Computed values

When adsorbed Ir(CH2CHCH2)3 on Ir(111) with preadsorbed O at 5.0 atoms/nm² (surface cell area 1.61 nm²) is calculated with r²SCAN+rVV10//rev-vdW-DF2 (remark: the same calculation in rev-vdW-DF2 missed its lab check on clean surfaces), the adsorption energy (negative if bound) is -1.78 eV and the change in adsorption energy from the clean surface (positive if weaker) is -0.07 eV.